First-principles data

Within PBE, PtNiGe₂ [Pmc2₁, orthorhombic] (+1.2% biaxial strain in the (001) plane) is found to have a maximum first-shell bond length around germanium of 2.980 Å and an out-of-plane strain normal to (001) of -1.144 %.

Within PBEsol, Hf8C5 [R-3m] is found to have a volume per atom of 15 Å3/atom.

Within GFN1-xTB (tight binding), InGaPAs [R3m, rhombohedral] (+1.5% biaxial strain in the (0001) plane) is found to have a volume per atom of 25 Å3/atom.

Ti₃VO₈ [P-4m2, tetragonal] was studied in RPBE, where its magnetic moment per atom equals 0.1 μB/atom.